DFT results

HSE06 hybrid DFT predicts that the (11-1) surface of TiSn9O20 (C2/m) (ending in 5 O over 5 Sn, from the bulk band edges) has an ionization potential (IP) of 9.26 eV. r2SCAN meta-GGA gives the (103) surface of Ba2SrO3 (Immm) (ending in O over Ba2SrO, from the bulk band edges) an ionization potential (IP) of 3.34 eV. HSE06 hybrid DFT predicts that the (100) surface of PrY3S6 (P21/m) (ending in S over Y and S, from the bulk band edges) (remark: 4f levels left out) has an ionization potential (IP) of 5.75 eV. r2SCAN+U gives the (100) surface plane of cubic cobalt aluminate (CoAl2O4) (Fd-3m) (top layer half a layer of Co, then 2 O, from the bulk band edges) an ionization potential (IP) of 5.64 eV. r2SCAN+rVV10 predicts that the (010) surface plane of orthorhombic Cs2MnSnTe4 (Fddd) (top layer 2 Te, then Cs2MnSn, from the bulk band edges) has an ionization potential (IP) of 5.09 eV. r2SCAN meta-GGA predicts that the (100) surface plane of tetragonal barium molybdate (BaMoO4) (I4_1/amd) (top layer O, then BaMoO2, from the bulk band edges) has an ionization potential (IP) of 7.68 eV. HSE06 hybrid DFT predicts that the (010) surface of K4MgW3O12 (P-1) (ending in O over K, from the bulk band edges) has an ionization potential (IP) of 6.97 eV. r2SCAN meta-GGA gives the (100) surface plane of cubic PtSnTe (P2_13) (top layer SnTe, then 2 Pt, from the bulk band edges) an ionization potential (IP) of 4.80 eV.